First-principles data

HSE06 with spin–orbit coupling run on arsenic dopant occupying silicon site 6 (surrounded by 2 Ti, 2 Ge and 1 Si) in the film of an a-Ti₀.₅₀(Si,Ge)0.50-on-Si₀.₅Ge₀.₅ contact (wide sample 6) finished: segregation energy from the bulk = -1.36 eV, shift of the electron barrier = -0.0272 eV
BEEF-vdW (VASP) run on O on Os(0001) exposed to 1000 L O₂ at 350 K finished: adsorption energy of the last O atoms = -1.43 eV, mean O adsorption energy = -1.98 eV
PET-MAD (a learned potential) run on Be jump along O-Ge-O, with Ge replacing Si⁴⁺, at a +1.5%-strained Si(110)/SiO₂ interface (model B, around site 8, ∠Si-O-Si = 129° and 139°) finished: energy change in the hop = 0.177 eV, migration barrier = 1.03 eV
PET-MAD (a learned potential, unrelaxed) run on substitutional Ga on Si site 1 of plane 3, with 4 Si nearest neighbors, in sample 26 of an amorphous Ti₀.₅₀Si₀.₅₀ contact to Si finished: segregation energy from the bulk = -0.515 eV